With PBEsol on HSE06 geometries, we obtain for the Au–C complex (Au_Si–C_i) in diamond cubic silicon (charge -2, spin 1/2, about Cs symmetry, nucleus: Si with 4 Si at 2.34 to 2.36 Å, 3.23 Å from the atom with the most spin, mean of 2 alike) (remark: another electronic state than HSE06's) a net spin on the atom (in its Voronoi cell) of 0.003 electrons.

Calculations on the reaction Al(C2H5)3Cl* → Al(C2H5)3* + Cl* on Al/Ir-terminated IrAl(110) with harmonic transition-state theory on rev-vdW-DF2 (remark: this method missed its lab check on barriers; a bond is so stretched that an adsorbate may be little more than its pieces) yield a log10 of the forward rate constant in s⁻¹ (200 °C) of 10.0, a log10 of the forward rate constant in s⁻¹ (300 °C) of 10.4, a log10 of the forward rate constant in s⁻¹ (400 °C) of 10.7 and a log10 of the backward rate constant in s⁻¹ (300 °C, per site at unit coverages) of 6.5.

Calculations on one impact of a neutral 25 eV Ar atom on free sheet of graphene (incident along the normal, on a line that passes 1.10 Å from C at the top and 1.11 Å from C at the top, slab at 0 K, depths below the host's highest atom, negative above it) with r2SCAN molecular dynamics (remark: one trajectory, not a mean) yield a kinetic energy of the projectile (at 72.3 fs) of 1.62 eV and a kinetic energy of the projectile (at 95.7 fs) of 1.63 eV.

With r2SCAN on HSE06 geometries, we obtain for C in an interstitial position in wurtzite aluminum nitride (charge 0, spin 1, about Cs symmetry, nucleus: N with 1 C at 1.31 Å and 2 Al at 1.81 to 1.86 Å, 1.31 Å from the atom with the most spin) (remark: the ground state is unsure) a quadrupole coupling eQVzz/h of ¹⁴N of 1.27 MHz and a net spin on the atom (in its Voronoi cell) of 0.643 electrons.